At the ωB97M-V/SMD//B3LYP-D4 with no outer waters level, [Pd(C₃H₂O₄)(OH)(H₂O)]− in water (square planar, singlet, ligand bound by 2 carboxyl O; ligand, in any protonation state: malonate) shows a smallest Wiberg index between palladium and a coordinated carboxyl oxygen of 0.31, a greatest Wiberg BO of any Pd–O(carboxy) bond of 0.38, a Wiberg bond order of the Pd–hydroxide bond of 0.48 and a Pd–OH2 Wiberg bond index of 0.25.